{"formula": "clean bixbyite In2O3(111) surface", "case": "O atom (bonded to H and C, and to In of the surface; donating an H bond to O) of intact adsorbed acetylacetone (enol), adsorbate coverage of 0.56 per nm²", "xc": "r2SCAN+rVV10", "remark": "at best metastable, as a reacted form is lower", "bond length O-H [Å]": 1.03, "bond length O-C [Å]": 1.46, "bond length O-In (to the surface) [Å]": 2.18, "hydrogen-bond length from H to its acceptor (donated to O) [Å]": 1.48, "height above the adsorbate-free surface's top heavy atom [Å]": 1.0}
{"formula": "amorphous In-Ga oxide (In:Ga = 1:1)", "case": "Ga atom (neighbours O at 1.88, 1.90, 1.91 and 2.03 Å; H at 1.67 Å; nearest metal In at 2.94 Å; 1.67 Å from the defect) at an O vacancy with one H 2.1 Å away (charge -1; as H on metal; the missing O was bonded to 1 In and 2 Ga; the metals nearest to the vacant site are Ga at 1.4 Å, In at 1.7 Å, Ga at 2.5 Å, Ga at 3.4 Å and Ga at 3.4 Å)", "xc": "LAK ΔSCF on r2SCAN geometries", "remark": "not checked against measurements; a learned potential made the glass; the structure isn't a minimum in HSE06; metals trap two of the electrons, and in HSE06 such forms are almost never as stable as charge +1; without the cell's charged background, about 0.2 eV higher per unit of positive charge", "core-level Ga 2p binding-energy shift (relative to its element's mean in the defect-free film) [eV]": -0.62}
{"formula": "amorphous Si40O70 (SiOₓ, x = 1.75)", "case": "reaction Si-O + HCl → Si-Cl + H-O of one molecule with one Si-O bond, transition state for attack on a representative 1.62 Å Si–O bond, attacked Si coordinated by 4 O, leaving O by 2 Si at 127° to that bond", "xc": "r2SCAN+rVV10", "remark": "the glass is a bond-switching model", "Bader charge of the attacked Si [e]": 3.19, "Bader charge of the leaving O [e]": -1.54, "Bader charge of the molecule's Cl [e]": -0.70, "Bader charge of the transferred H [e]": 0.64}
{"formula": "gaseous SnHMe", "case": "name: hydrido(methyl)tin", "xc": "G0W0@ωB97X-D3(BJ)//ωB97X-D3(BJ)", "remark": "not checked against measurements", "binding energy of occupied level 2 (counted from the highest, with levels of like energy grouped) [eV]": 10.3, "binding energy of occupied level 3 (counted from the highest, with levels of like energy grouped) [eV]": 14.0, "binding energy of occupied level 4 (counted from the highest, with levels of like energy grouped) [eV]": 15.1, "binding energy of occupied level 5 (counted from the highest, with levels of like energy grouped) [eV]": 22.0}
{"formula": "hydroxylated α-cristobalite SiO2(101) (single silanols, 4.9 OH/nm²)", "case": "reaction Ta-O-H* + ZnEt2 → Ta-O-ZnEt* + C2H6 (next cycle's ligand exchange; following O-H* + TaCl5 → O-TaCl4* + HCl and then O-TaCl4* + H2O → O-TaCl3(OH)* + HCl and then O-TaCl3(OH)* + H2O → O-TaCl2(OH)2* + HCl and then O-TaCl2(OH)2* + H2O → O-TaCl(OH)3* + HCl and then O-TaCl(OH)3* + H2O → O-Ta(OH)4* + HCl; the grafted Ta is bonded to one O and one OH of the surface), 1.63 nm² surface cell", "xc": "r2SCAN+rVV10", "remark": "this method missed its lab check on barriers", "activation barrier (from the adsorbed state) [eV]": 0.24, "transition-state energy (relative to the separated reactants) [eV]": -0.55, "reverse barrier (from an intermediate) [eV]": 1.33, "overall barrier (largest rise from any state to a later one, desorption included) [eV]": 0.24}
{"formula": "a-In–Ga–Zn–O with cation ratio In:Ga:Zn = 3:2:1", "case": "O atom (bonded to 2 In, 1 Ga and 1 Zn at 1.90 to 2.28 Å) (the higher in coupling of 2 such), defect-free quenched configuration #5", "xc": "r2SCAN with semicore states", "remark": "such values missed their lab check; a learned potential made the glass", "quadrupole coupling C_Q of ¹⁷O [MHz]": -2.75}
{"formula": "interstitial H near the interfaces of HfO2 on an interfacial SiO2 layer on Si(001)", "case": "interface 3 (2nd SiO2/HfO2) + 2.0 Å into a-HfO2, 1 O bonds at charge +1, 2 Hf bonds at charge -1", "xc": "HISS", "remark": "one site in one model; its depth differs with its charge; the same calculation in HSE06 missed its lab check", "transition level above valence band of Si (+1/-1) [eV]": 0.59}
{"formula": "HfO2 + 6.25 at.% Gd (cation basis), orthorhombic Pbca, antipolar, with 1.56% of O sites empty to balance the dopant charge", "case": "epitaxially strained to the (001) plane of the polar phase at -1% biaxial strain, in its own lowest-energy orientation, single Hf30Gd2O63 SQS", "xc": "r2SCAN+rVV10", "remark": "not checked against measurements", "shortest edge of the pseudocubic cell [Å]": 4.986, "middle edge of the pseudocubic cell [Å]": 5.105, "longest edge of the pseudocubic cell [Å]": 5.198}
{"formula": "CH3CH2I* dissociation to CH2CH2I* and H* on the Ir(111) surface at a Cp precoverage of 1.9 nm⁻²", "case": "1.61 nm² surface supercell", "xc": "RPBE//rev-vdW-DF2", "remark": "not checked against measurements; the layer has a lower arrangement that the search missed", "reaction energy (each species adsorbed separately) [eV]": 0.31}
{"formula": "hydroxylated monoclinic ZrO2(-111), with 4.5 bridging OH per nm²", "case": "reaction O-Ti(OiPr)3* + H2O → O-Ti(OH)(OiPr)2* + iPrOH (co-reactant's ligand exchange; following O-H* + Ti(OiPr)4 → O-Ti(OiPr)3* + iPrOH; the grafted Ti is bonded to two O of the surface), 1.33 nm² cell", "xc": "rev-vdW-DF2//r2SCAN+rVV10", "remark": "not checked against measurements", "adsorption energy before reaction (negative if bound) [eV]": -0.55, "reaction energy (from the separated reactants to the separated products) [eV]": 0.29, "reaction energy (from the separated reactants to the separated products, at the best site found) [eV]": 0.17, "reaction energy (from the separated reactants to the adsorbed products, before desorption) [eV]": 0.20, "desorption energy of the gaseous product [eV]": 0.09}
{"formula": "amorphous HfO2 with 6.7 F per nm²", "case": "surface Hf atom (bonded to 3 O and 3 F, and to S of the adsorbate; 2.7 Å below the adsorbate-free surface's top heavy atom) beside intact adsorbed H2S, coverage 0.84 per nm²", "xc": "r2SCAN+rVV10", "remark": "one small patch, and a learned potential made the glass; the surface is metastable, as it has a lower form", "shortest bond length Hf-O [Å]": 1.96, "longest bond length Hf-O [Å]": 2.03, "shortest bond length Hf-F [Å]": 2.21, "longest bond length Hf-F [Å]": 2.27, "bond length Hf-S (to the adsorbate) [Å]": 2.80}
{"formula": "ZB AlN:Hf,C (2.08% of cations replaced by Hf, 2.08% of anions by C)", "case": "cell and ions relaxed to zero stress, single Al47HfCN47 SQS cell", "xc": "DFT (PBEsol)", "remark": "the same calculation in HSE06 missed its lab check", "computed band gap (counting any defect levels) [eV]": 2.57}